formula, symmetry, system, theory, remark, specific surface energy [J/m2], measured
LuTaO₄ (lutetium tantalate), P2/c, "(001) slab, 7.9 Å thick film", PET-OMat-S (machine-learned potential), -, 1.4, -
BiSb3SeTe5, Cm, "(010) surface, 6.4 Å film", revPBE, doubtful: it includes the strain energy of another functional's geometry, 0.2, -
B2 iron monoaluminide(110) surface, -, 6.1 Å thick film, MACE-MPA-0 (machine-learned potential), -, 1.8, -
Sn₂Pb₃Si₃(11-20) surface, P3m1, 6.6 Å thick film, PBE, -, 0.1, -
CuAuSn, I4/mmm, "(001) surface, 19.4 Å film", WC, doubtful: it includes the strain energy of another functional's geometry, 0.9, -
Nb2AsP, Imm2, "(100) surface, 5.0 Å film", PBE, doubtful: it includes the strain energy of another functional's geometry, 2.4, -
B2 GaCo(110) surface, -, 4.1 Å thick film, WC, doubtful: it includes the strain energy of another functional's geometry, 2.1, -
B2 TiRu, Pm-3m, "(110) surface, 8.7 Å film", PBEsol, doubtful: it includes the strain energy of another functional's geometry, 2.8, -
In₃Al₂As₅(100) surface, Imm2, 6.3 Å thick film, PET-OMAD-S (machine-learned potential), -, 0.6, -
TiNiGe, Pnma, "(001) surface, 7.1 Å film", SevenNet-l3i5 (machine-learned potential), -, 1.9, -
VTaC2, R-3m, "(10-10) surface, 4.4 Å film", LDA, doubtful: it includes the strain energy of another functional's geometry, 4.3, -
Rb₂O (rubidium oxide), R-3m, "(11-20) slab, 10.7 Å thick film", r2SCAN, doubtful: it includes the strain energy of another functional's geometry, 0.3, -
Hf₂GeSi₃(100) surface, C2, 8.8 Å thick film, MACE-MPA-0 (machine-learned potential), -, 1.6, -
K2Se3, Cmc21, "(110) surface, 17.9 Å film", LDA, -, 0.3, -
Pd₂GaSb(100) surface, Pmn2₁, 7.4 Å thick film, MACE-MPA-0 (machine-learned potential), -, 0.9, -
D019 NbCo₃(0001) surface, -, 8.3 Å thick film, SevenNet-0 (machine-learned potential), -, 1.7, -
NbWSi₄(010) surface, Cmmm, 16.1 Å thick film, PBE, -, 2.1, -
HfPdSi, Pnma, "(001) surface, 11.4 Å film", PBE, -, 2.3, -
alpha-quartz SiO2, P3121, "(0001) surface, 5.5 Å film", PET-OMAD-S (machine-learned potential), -, 2.4, "SiO2 (quartz, P3121): mean surface energy = 0.78 J/m² (powder)"
polar orthorhombic hafnium oxide(100) surface, Pca2₁, 5.3 Å thick film, PET-MAD-S 1.6 (machine-learned potential), -, 1.4, -
TiVGe₂Si₂(100) surface, C2, 8.3 Å thick film, LDA, doubtful: it includes the strain energy of another functional's geometry, 1.9, -
CoNiSi4, P4/mmm, "(101) surface, 6.2 Å film", SevenNet-l3i5 (machine-learned potential), -, 1.3, -
B1 titanium carbide(001) surface, -, 10.7 Å thick film, vdW-DF-C09, doubtful: it includes the strain energy of another functional's geometry, 2.3, TiC (Fm-3m): mean surface energy = 1.19 J/m² (face)
InGaNAs(11-20) surface, P3m1, 5.6 Å thick film, PET-MAD-S 1.6 (machine-learned potential), -, 0.7, -
TiGeO4, Pmn21, "(100) surface, 8.7 Å film", PBEsol, -, 1.6, -
MnWO4, P2/c, "(001) surface, 7.5 Å film", MACE-MPA-0 (machine-learned potential), -, 1.1, -
Au₂Cu₅(100) surface, C2/m, 13.1 Å thick film, PBEsol, -, 1.5, -
TiMoN₂(10-10) surface, P-3m1, 7.4 Å thick film, PET-MAD-S 1.6 (machine-learned potential), -, 2.1, -
InAlAsSb(11-20) surface, P3m1, 8.6 Å thick film, r2SCAN, -, 0.5, -
orthorhombic PtSi, Pnma, "(010) surface, 3.6 Å film", PBE, -, 1.1, -
InGaAs₂(11-20) surface, R3m, 8.4 Å thick film, PET-OMAD-S (machine-learned potential), -, 0.5, -
Pt₃Ge(010) surface, C2/m, 3.9 Å thick film, PBEsol, -, 2.0, -